DFT results

| Formula | Symmetry | Method | Sc 3d electron count per atom (filled states) | E_F-referenced center of mass of the occupied Sc 3d partial DOS [eV] | Pt 5d electron count per atom (filled states) | E_F-referenced center of mass of the occupied Pt 5d partial DOS [eV] |
|---|---|---|---|---|---|---|
| Sc3Pt4 | R-3, no. 148 | r2SCAN | 1.8 | -3.05 | 9.1 | -3.56 |